Simulation summary

crystal; case; theory; remark; mean bond distance of the stretching bonds [angstrom]
OH-terminated α-cristobalite SiO2(101) with 4.9 single Si-OH groups per nm²; "band of the Si-O stretch of O bonded to B and Si (mixed with the B-Cl stretch of Cl bonded to B; one mode per cell) at the reacting site after the step O-SiMe3* + BCl3 → O-BCl2* + SiMe3Cl (earlier: SiMe3(NMe2) binds at O-H and loses NMe2 as HNMe2), 1.6 nm² cell"; DFT (PBEsol); the product may have lower forms; 1.648